Simulation summary

| formula | space group | functional | result |
|---|---|---|---|
| trigonal Cu₅GaO₄ | P3̄m1 | DFT-HSE06 | magnetic moment 0.0 μB/atom |
| hexagonal BaCaSi | P6̄2m | DFT-r2SCAN | formation energy from the elements -0.5 eV per atom |